Calculated properties

According to MACE-MPA-0 (machine-learned potential), monoclinic Li3NpS4 [C2/c] has a polycrystalline shear wave velocity of 2.275 km s⁻¹ and a θD^el of 282.0 K. At the GGA-PBEsol level, hexagonal UAgAl [P63/mmc] shows a polycrystalline shear wave velocity of 2.340 km s⁻¹ and a θD^el of 291.1 K. According to MACE-MPA-0 (machine-learned potential), orthorhombic BaMgZnGa2 [F222] has a polycrystalline shear wave velocity of 2.136 km s⁻¹ and a θD^el of 242.9 K. According to r²SCAN, Ni5Cu [P-6m2] has a polycrystalline shear wave velocity of 2.999 km s⁻¹ and a θD^el of 453.5 K. According to GGA-PBEsol, orthorhombic MnFePtNi [Imm2] has a polycrystalline shear wave velocity of 2.826 km s⁻¹ and a θD^el of 408.0 K. According to r²SCAN, tetragonal Mn7CuO8 [P4/mmm] (remark: not the ground state) has a polycrystalline shear wave velocity of 2.929 km s⁻¹ and a θD^el of 445.4 K. According to GGA-PBEsol, orthorhombic LuScSi2 [Amm2] has a polycrystalline shear wave velocity of 3.414 km s⁻¹ and a θD^el of 425.1 K. At the GGA-PBEsol level, monoclinic Rb2AsSiH [P21/m] shows a polycrystalline shear wave velocity of 1.616 km s⁻¹ and a θD^el of 179.9 K. According to GGA-PBEsol, trigonal AgNi3Cu2 [P-3m1] has a polycrystalline shear wave velocity of 2.662 km s⁻¹ and a θD^el of 391.7 K. At the SevenNet-0 (machine-learned potential) level, ScRhCoSi2 [F222] shows a polycrystalline shear wave velocity of 2.769 km s⁻¹ and a θD^el of 379.0 K. According to r²SCAN, tetragonal PrAgAl3 [I4mm] has a polycrystalline shear wave velocity of 2.917 km s⁻¹ and a θD^el of 351.4 K. At the GGA-PBEsol level, orthorhombic ordered In0.4Al0.6As0.8Sb0.2 [Imm2] shows a polycrystalline shear wave velocity of 2.605 km s⁻¹ and a θD^el of 291.1 K. At the PET-OMat-S+D3(BJ) (machine-learned potential) level, orthorhombic ordered CdSn0.5Ge0.5P2 [Aem2] shows a polycrystalline shear wave velocity of 2.568 km s⁻¹ and a θD^el of 296.6 K. According to GGA-PBEsol, RuNi6Cu [P4/mmm] has a polycrystalline shear wave velocity of 3.234 km s⁻¹ and a θD^el of 486.5 K. At the r²SCAN level, tetragonal MnFe2Pt9 [P4/mmm] (remark: not the ground state) shows a polycrystalline shear wave velocity of 2.269 km s⁻¹ and a θD^el of 308.6 K. According to PET-MAD-S 1.6 (machine-learned potential), hexagonal ordered Mg2PdGa0.5Al0.5 [P-62m] has a polycrystalline shear wave velocity of 2.959 km s⁻¹ and a θD^el of 375.5 K. According to r²SCAN, AlO [Imm2] (on the lattice of GaO) has a polycrystalline shear wave velocity of 4.642 km s⁻¹ and a θD^el of 618.2 K. At the GGA-PBEsol level, triclinic ordered Mg5N2Se0.5S1.5 [P1] shows a polycrystalline shear wave velocity of 3.869 km s⁻¹ and a θD^el of 519.9 K. According to SevenNet-l3i5 (machine-learned potential), triclinic CoPtAl2 [P1] has a polycrystalline shear wave velocity of 2.474 km s⁻¹ and a θD^el of 348.6 K. According to GGA-PBEsol, trigonal MgMoF6 [P-31c] has a polycrystalline shear wave velocity of 2.632 km s⁻¹ and a θD^el of 365.9 K. At the LDA level, cubic palladium [Fm-3m] shows a polycrystalline shear wave velocity of 2.143 km s⁻¹ and a θD^el of 297.6 K. In the lab, it shows a transverse speed of sound of 2.005 km/s (cubic, 0 K) and a Debye temperature of 275 K (fcc, 298 K, calorimetric). At the r²SCAN level, monoclinic PbTi4O9 [C2] shows a polycrystalline shear wave velocity of 2.337 km s⁻¹ and a θD^el of 327.3 K. At the GGA-PBEsol level, tetragonal CdMnSi [P4/nmm] (on the lattice of MgMnSi) shows a polycrystalline shear wave velocity of 2.622 km s⁻¹ and a θD^el of 353.7 K. At the r²SCAN level, triclinic HgGa2S2Se2 [P1] shows a polycrystalline shear wave velocity of 2.014 km s⁻¹ and a θD^el of 229.5 K.